First-principles data

isolated slab with 6 metal-atom layers built from bulk P42/nmc HfO₂ in the (110) orientation, indices for (a, b, c) = (3.6, 3.6, 5.2) Å, 1 NH₃(ads) per 26 Å² on each side by one-shot HSE06 on r²SCAN+rVV10 orbitals and geometries (remark: not checked against measurements; it may have no barrier to the lower form; the bare film was held to its symmetry; only metastable) => energy change from the bare film (per NH3 taken up, negative if favorable) -1.057 eV
a free-standing (112) film of 8 cation layers cut from tetragonal (P42/nmc) ZrO2, indexed on a 3.6 × 3.6 × 5.2 Å cell, with 3 × (O replaced by NH) on each face per 37 Å² cell by one-shot HSE06 on r²SCAN+rVV10 orbitals and geometries (remark: not checked against measurements; the bare film is only metastable) => energy change from the bare film (per O replaced by NH, taking up NH3 and giving off H2O, negative if favorable) 0.856 eV
slab model of the orthorhombic Pca21 Hf₀.₅Zr₀.₅O₂ (101) surface (free-standing, 8 cation layers), c-axis polarization, alternating hafnium and zirconium planes, uptake of 1 H₂O per face, negative face gaining 1 H⁺ from the positive face, both per 37 Å² cell by one-shot HSE06 on r²SCAN+rVV10 orbitals and geometries (remark: not checked against measurements; the bare film is only metastable) => energy change from the bare film (per cell, taking up H2O, negative if favorable) -4.376 eV